First-principles data

[PBEsol+D3(BJ)] orthorhombic CO2 in Pbcn, under 1.5 GPa pressure (remark: doubtful): directionally averaged hole effective mass (harmonic mean) = 2.861 m0